Computed values

[PBEsol ΔSCF on r²SCAN+rVV10 geometries] bare Cu2O(111), surface Cu atom (bonded to H and O, and to 2 Si of the adsorbate; 0.1 Å below the adsorbate-free surface's top heavy atom) beside reacted Si2H6 (split into SiH3 (on Cu and O) and SiH3 (on Cu)), coverage 0.81 per nm² (remark: its lab check passed, but had no case like this; another termination may be more stable; the surface is metastable, as it has a lower form; includes a rearrangement of the slab; other products may be lower; less sure for a transition metal in a compound): Cu 2p3/2 chemical shift referenced to the substrate's own Cu 2p3/2 line = 0.93 eV